{"compound": "an O vacancy with added F near the interface of amorphous Al2O3 on amorphous SiO2", "system": "0.5 Å into the amorphous Al2O3 from interface 2", "method": "HSE06", "remark": "one site in one model; not checked against measurements", "fluorine binding energy with respect to interstitial F 5.1 Å into amorphous Al₂O₃ (positive = bound), Fermi level at the conduction-band minimum of amorphous Al₂O₃ [eV]": -0.48}